DFT results

- CsKAgInBr$_{6}$ in F$\bar{4}$3m: PBE (remark: doubtful: it includes the strain energy of another functional's geometry) ΔH$_{mix}$ relative to Cs$_{2}$AgInBr$_{6}$ (Fm$\bar{3}$m) and K$_{2}$AgInBr$_{6}$ (Fm$\bar{3}$m) 0.742 meV per atom